Simulation summary

Cl as an interstitial at the interface of MoSi2(001) on Si(110), 1.59×10¹⁴ per cm² | HSE06 (remark: another sort of site lies lower; a lone dopant may differ; an idealized interface; the same calculation in r2SCAN failed its lab check) | electron barrier change due to interface doping, ΦBn(doped) − ΦBn(clean): -0.24 eV